Computed values

We ran GLLB-SC on SnHfO4 (space group P-4m2) (at 5 GPa) and found that its theoretical smallest direct gap is 4.358 eV.
We ran HSE06@PBE on Sn3Cd3Mg2O8 (space group C2) and found that its theoretical smallest direct gap is 1.804 eV.
Experiment gives unstrained TiO2 (rutile, P42/mnm) a smallest direct gap of 3.2 eV. When rutile TiO2 (space group P42/mnm) (-0.5% biaxial strain in the (001) plane) is calculated with HSE06, the theoretical smallest direct gap is 3.318 eV.
We ran PBEsol on In2GeSiO7 (space group Cm) (+4.5% shear strain between [001] and [010]) and found that its theoretical smallest direct gap is 2.520 eV.
We ran GLLB-SC on Zn7MgS8 (space group P3m1) and found that its theoretical smallest direct gap is 3.737 eV.
When SnGeSb4Te8 (space group P1) is calculated with GLLB-SC, the theoretical smallest direct gap is 0.366 eV.
We ran r2SCAN on InScAl2N4 (space group P2/m) (+1.6% uniaxial strain along [001]) and found that its theoretical smallest direct gap is 2.330 eV.
We ran GW (G0W0 from LDA) on AlGaYN3 (space group P3m1) and found that its theoretical smallest direct gap is 2.824 eV.
We ran HSE06 on Y2Si2O5Se2 (space group I4/mmm) (at 4 GPa) and found that its theoretical smallest direct gap is 1.609 eV.
When GeSi2O6 (space group C2) is calculated with GW (G0W0 from PBE), the theoretical smallest direct gap is 8.165 eV.
Experiment gives CuInS0.5Se1.5 (alloy, I-42d) a band gap of 1.0 eV (film, spray pyrolysis). We ran HSE06 on In2Cu2SSe3 (space group C2) (+4.5% biaxial strain in the (100) plane) (remark: doubtful: the gap is so narrow that the bands may be crossed or inverted) and found that its theoretical smallest direct gap is 0.157 eV.
We ran HSE03 on InCuO2 (space group Pna21) and found that its theoretical smallest direct gap is 1.355 eV.
We ran HSE06 on GeSc2S2Te2 (space group Imm2) and found that its theoretical smallest direct gap is 1.683 eV.
We ran GW (G0W0 from PBE) on GaRhLi2O4 (space group P-3m1) and found that its theoretical smallest direct gap is 1.617 eV.
We ran GW (G0W0 from PBE) on TiHfO4 (space group I-4m2) (+1% biaxial strain in the (001) plane) and found that its theoretical smallest direct gap is 4.210 eV.
We ran HSE06 on SnGe4SeTe4 (space group Cm) and found that its theoretical smallest direct gap is 0.881 eV.
When Mg2Pb (space group Fm-3m) (at 6 GPa) is calculated with r2SCAN, the theoretical smallest direct gap is 1.295 eV.
When a nanosheet of Sn3ZrS8 (-2.4% biaxial strain in its plane) is calculated with HSE06, the theoretical smallest direct gap is 2.152 eV.
When GeSiO4 (space group C2) is calculated with PBE+D3(BJ), the theoretical smallest direct gap is 4.083 eV.
We ran B3LYP on Ca3AsSb (space group Pmm2) (+2% biaxial strain in the (001) plane) and found that its theoretical smallest direct gap is 1.782 eV.
When LuAlO3 (space group P3m1) is calculated with MS2, the theoretical smallest direct gap is 2.890 eV.
Experiment gives ZrO2 (tetragonal, P42/nmc) a smallest direct gap of 5.87 eV (film, nanostructure, 5 nm layers in Al2O3 nanolaminate, Al2O3 absorption subtracted, optical transmission and reflection). We ran GLLB-SC on tetragonal ZrO2 (-2.4% uniaxial strain along [001]) and found that its theoretical smallest direct gap is 6.943 eV.
When AlGa3Sb3As (space group Amm2) is calculated with LDA, the theoretical smallest direct gap is 0.163 eV.
When GeSi7 (space group P-43m) (-1.5% biaxial strain in the (001) plane) is calculated with GFN1-xTB (tight binding), the theoretical smallest direct gap is 0.168 eV.
When tetragonal TiPbO3 (space group P4mm) is calculated with HSE06, the theoretical smallest direct gap is 3.339 eV.
When Sn2S3Se (space group P3m1) (-1.2% biaxial strain in the (0001) plane) is calculated with HSE06@PBE, the theoretical smallest direct gap is 1.740 eV.
We ran HSE06@PBE on SrLi2SiO4 (space group P3121) (+3.38% shear strain between [11-20] and [1-100]) and found that its theoretical smallest direct gap is 6.715 eV.
When K2NbBiO6 (space group R3) is calculated with LDA, the theoretical smallest direct gap is 1.308 eV.
When ZnMgSi2N4 (space group Pc) (+1.2% uniaxial strain along [010]) is calculated with vdW-DF2, the theoretical smallest direct gap is 4.332 eV.
We ran GW (G0W0 from PBE) on KNbO3 (space group P4mm) (+0.75% biaxial strain in the (001) plane) and found that its theoretical smallest direct gap is 3.437 eV.
Experiment gives unstrained Cu2O (Pn-3m) a band gap of 2.1 eV (298 K). We ran PBE+D3 on Cu2O (space group Pn-3m) (+1.5% uniaxial strain along [111]) and found that its theoretical smallest direct gap is 0.391 eV.
When Sc3InN4 (space group Pmm2) (+2% biaxial strain in the (001) plane) is calculated with r2SCAN, the theoretical smallest direct gap is 1.805 eV.